{"formula": "monoclinic (P21/c) Hf0.5Zr0.5O2 with Y on 6.25% of the cation sites and Ta on 6.25% of the cation sites", "case": "clamped to the polar phase's (001) plane at 0% biaxial strain, in its own lowest orientation, one quasi-random Hf14Zr14Y2Ta2O64 cell", "xc": "r²SCAN+rVV10", "cell angle beta [degrees]": 98.6, "cell volume normalised by the number of cation sites [Å3]": 34.54, "mean in-plane stress (tensile positive) [GPa]": -0.8}
{"formula": "Li2PdGa", "sg": "F-43m", "xc": "r²SCAN", "remark": "not checked against measurements", "resistivity–mean free path product, constant-λ approximation [×10⁻¹⁶ Ω m²]": 8.27}